Simulation summary

| Compound | Symmetry | System | Method | Result |
|---|---|---|---|---|
| Cr1 Te2 Tl1 | P-3m1 | (10-11) surface, outermost layer a half layer of Tl, subsurface Te | r²SCAN+rVV10 | atom-projected moment m of the Cr atoms closest to the surface 3.33 Bohr magnetons |
| ZrMnSi | Pnma | (101) surface, ending in ZrSi over Zr | r2SCAN meta-GGA | atom-projected moment m of the Mn atoms closest to the surface 3.56 Bohr magnetons |
| Ba4 Co3 O12 Y1 | C2/m | (100) surface, outermost layer O, subsurface Ba | r2SCAN meta-GGA | atom-projected moment m of the Co atoms closest to the surface 2.05 Bohr magnetons |
| Ni2 O8 Te3 | C2/c | (100) surface, outermost layer a half layer of O, subsurface a half layer of Te, a half layer of O and O | r²SCAN+U | atom-projected moment m of the Ni atoms closest to the surface 1.67 Bohr magnetons |
| Co4 Fe3 Ge1 | P4/mmm | (101) surface, outermost layer a half layer of FeGe, subsurface 2 Co | r2SCAN meta-GGA | atom-projected moment m of the Fe atoms closest to the surface 3.19 Bohr magnetons; atom-projected moment m of the Co atoms closest to the surface 1.81 Bohr magnetons |
| Al1 As1 O1 V1 | P4/nmm | (110) surface, outermost layer a half layer of AlAs, subsurface VO | r2SCAN meta-GGA | atom-projected moment m of the V atoms closest to the surface 2.15 Bohr magnetons |
| La5 Sn3 | I4/mcm | (211) surface, outermost layer La, subsurface La and La | r2SCAN meta-GGA | atom-projected moment m of the La atoms closest to the surface 0.42 Bohr magnetons |
| Ca1 Cu4 O8 Sr3 | Pmmm | (010) surface, outermost layer a half layer of Cu<sub>4</sub>O<sub>4</sub>, subsurface Sr<sub>3</sub>CaO<sub>4</sub> | r2SCAN meta-GGA | atom-projected moment m of the Cu atoms closest to the surface 0.40 Bohr magnetons |
| V6O11 | P-1 | (102) surface, ending in V2O2 over O | r2SCAN meta-GGA | atom-projected moment m of the V atoms closest to the surface 1.25 Bohr magnetons |
| BaCu2Si2O7 | Pnma | (011) surface, ending in O over O and Si | r2SCAN meta-GGA | atom-projected moment m of the Cu atoms closest to the surface 0.60 Bohr magnetons |
| Ga1 O5 V2 | P-1 | (010) surface, outermost layer 2 O, subsurface 2 O and GaVO<sub>2</sub> | r2SCAN meta-GGA | atom-projected moment m of the V atoms closest to the surface 0.81 Bohr magnetons |
| C15 GdRh<sub>2</sub> | - | (111) surface, outermost layer a half layer of Rh, subsurface Gd | r2SCAN meta-GGA | atom-projected moment m of the Gd atoms closest to the surface 7.10 Bohr magnetons |
| Be13 Gd1 | Fm-3c | (111) surface, outermost layer a half layer of Be, subsurface a half layer of Be, a half layer of Be and 3 Be | r2SCAN meta-GGA | atom-projected moment m of the Gd atoms closest to the surface 7.14 Bohr magnetons |
| Gd2Zn(SO4)2(TeO3)2 | P-1 | (001) surface, ending in Gd over O | r2SCAN meta-GGA | atom-projected moment m of the Gd atoms closest to the surface 6.85 Bohr magnetons |
| TiCrAs | P-62m | (10-10) surface, ending in Ti over As | r2SCAN meta-GGA | atom-projected moment m of the Ti atoms closest to the surface 1.07 Bohr magnetons; atom-projected moment m of the Cr atoms closest to the surface 3.12 Bohr magnetons |
| Na2RuO3 | C2/c | (010) surface, ending in Na3RuO4 over 2 O | r2SCAN meta-GGA | atom-projected moment m of the Ru atoms closest to the surface 0.54 Bohr magnetons |